First-principles data

With GGA-PBEsol, we obtain for LaTaO4 (P-4m2) a calculated lowest direct bandgap of 2.475 eV.
With PBE+D3(BJ), we obtain for BiTaS2Se2 (Cm) (-3% uniaxial strain parallel to [010]) an average DOS within approximately ±0.2 eV of the Fermi level of 0.307 states/eV per atom, a strain energy per atom of 5.373 meV atom⁻¹ and a uniaxial stress σ (positive in tension) of -2.191 GPa.
With r2SCAN+rVV10, we obtain for CdSnO2 (P4mm) a cell parameter a of 3.884 Å, a lattice parameter c of 4.410 Å, a crystal density of 6.568 g/cm^3 and a nearest-neighbor distance averaged over all atoms of 2.185 Å.
Calculations on HfTiN (Cmmm) (-1% equibiaxial strain in (100)) with GGA-PBEsol yield a V/N of 13.4 A^3/atom.
With TPSS, we obtain for HfPtSe2Te2 (P2/m) (at 1.5 GPa) (remark: doubtful) an average DOS within approximately ±0.2 eV of the Fermi level of 0.269 states/eV per atom.
With r²SCAN, we obtain for ScInO3 (R3c) a conduction-band effective mass of 0.41 m₀.
With SevenNet-l3i5 (machine-learned potential), we obtain for MnFe2Ni9 (P-3m1) (-3% equibiaxial strain in (0001)) a strain energy per atom of 26.91 meV atom⁻¹ and a mean in-plane stress σ∥ (positive = tensile) of -14.01 GPa.
With GGA-PBE, we obtain for TaNb3N4 (Pmm2) (+3% uniaxial strain parallel to [010]) a distance from Ta to its farthest first-shell neighbor of 2.240 Å and a ⟨ε⊥⟩ of -0.511 %.
Calculations on HfZrV4N6 (C2/m) with PW91 yield a formation energy per atom of -1.44 eV/atom.
Calculations on HfSiO4 (Fmmm) with r²SCAN (remark: doubtful) yield a mh* (harmonic average over directions) of 1.774 m₀.
Calculations on Ga3Sn (Cm) with GGA-PBEsol (remark: without LO-TO splitting) yield a highest-frequency Γ mode without LO–TO splitting of 226 1/cm.
With GGA-PBEsol, we obtain for spinel Ni2GeO4 ((001) in-plane biaxial strain of +1.5%, no out-of-plane cell relaxation) a magnetic moment of 0.57 μB per atom.
Calculations on CrRh3 (Pm-3m) with PW91 yield an average DOS within approximately ±0.2 eV of the Fermi level of 0.988 states/eV per atom, a mean Fermi velocity ⟨vF⟩ of 4.670 10⁵ m/s, a spin polarisation in the vicinity of the Fermi level of 37.11 % and a largest atomic spin magnetic moment of 1.815 μB.
Calculations on PrBiTe2Cl2 (P4mm) (+1% uniaxial strain parallel to [110]) with PBE+D3(BJ) (remark: doubtful: the cells may be in different spin or electronic states, so their differences needn't come from the stated change) yield a strain energy per atom of -31.10 meV atom⁻¹ and a uniaxial stress σ (positive in tension) of 0.871 GPa.
With MACE-MPA-0 (machine-learned potential), we obtain for V5NbC3N3 (P3m1) a bulk elastic modulus of 305 GPa.
With GGA-PBE, we obtain for Hf3ZrO8 (Amm2) (-0.75% biaxial strain in the (001) plane) (remark: doubtful) a mh* (harmonic average over directions) of 1.242 m₀.